DFT results

Task: estimate the Meep, on r2SCAN+rVV10 with the gap of HSE06 result for ordered CdTe0.75S0.25 (space group No. 31).
Answer: wire-grid extinction ratio at 248 nm 39.6 dB and wire-grid transmittance at 248 nm 43 %

Task: estimate the Meep, on r2SCAN result for CoPt2 (space group No. 141).
Answer: wire-grid extinction ratio at 248 nm 20.2 dB and wire-grid transmittance at 248 nm 45 %

Q: What does Meep, on r2SCAN give for Pd4InGe (space group No. 62)?
A: The wire-grid extinction ratio at 248 nm is 23.2 dB and the wire-grid transmittance at 248 nm is 44 %.

Task: estimate the Meep, on r2SCAN result for Ti6TaRh5 (space group P4/mmm).
Answer: wire-grid extinction ratio at 248 nm 29.7 dB and wire-grid transmittance at 248 nm 55 %

Q: What does Meep, on r2SCAN+rVV10 give for Ba7Tl3O2 (space group No. 65)?
A: The wire-grid extinction ratio at 248 nm is 12.4 dB and the wire-grid transmittance at 248 nm is 37 %.

Task: estimate the Meep, on r2SCAN result for SrPd3Ga2 (space group No. 191).
Answer: wire-grid extinction ratio at 248 nm 19.4 dB and wire-grid transmittance at 248 nm 42 %

Q: What does Meep, on r2SCAN give for SrPd2As2 (space group No. 139)?
A: The wire-grid extinction ratio at 248 nm is 24.2 dB and the wire-grid transmittance at 248 nm is 45 %.

Q: What does Meep, on r2SCAN+rVV10 give for Sr3Al2Sn2 (space group No. 71)?
A: The wire-grid extinction ratio at 248 nm is 18.6 dB and the wire-grid transmittance at 248 nm is 43 %.

Q: What does Meep, on r2SCAN with the gap of HSE06 give for Mg8V5O16 (space group C2/m) (gap: HSE06, wavelength: 248, period: 100, width: 30, height: 150)?
A: The wire-grid extinction ratio at 248 nm is 6.8 dB and the wire-grid transmittance at 248 nm is 74 %.

Q: What does Meep, on r2SCAN give for Ta4CN3 (space group No. 221)?
A: The wire-grid extinction ratio at 248 nm is 22.4 dB and the wire-grid transmittance at 248 nm is 48 %.

Task: estimate the Meep, on r2SCAN result for cubic CuTi2S4.
Answer: wire-grid extinction ratio at 248 nm 30.7 dB and wire-grid transmittance at 248 nm 44 %

Q: What does Meep, on r2SCAN give for Ag6ZnIn2 (space group Cmcm)?
A: The wire-grid extinction ratio at 248 nm is 11.6 dB and the wire-grid transmittance at 248 nm is 37 %.